Simulation summary

* W at the Σ3 (112)[1-10] symmetric tilt grain boundary in fcc Cu, 1.6 solute atoms per nm²: r2SCAN (remark: this method missed its lab check) segregation energy from its most stable site in bulk Cu (negative if bound) (most stable site) -0.21 eV